Computed values

formula  case  functional  remark  zero-point energy correction to the reaction energy from the separated reactants to the product [eV]
otherwise hydrogen-terminated Si(001) 2x1 surface  reaction BCl3(g) → BCl2* + Cl* (dissociative adsorption) at neighbouring atoms of two dimers in one row (bare Si and bare Si), surface cell area 2.36 nm²  r²SCAN+rVV10  -  0.03
H-covered Si0.5Ge0.5(001)-2×1, strained to the lattice of Si (−2.0%)  reaction SiH2(g) + H* → SiH3* (insertion in a surface bond) at a surface Si atom, 2.36 nm² cell  r²SCAN+rVV10  a structure isn't fully relaxed; one random arrangement of the alloy  0.15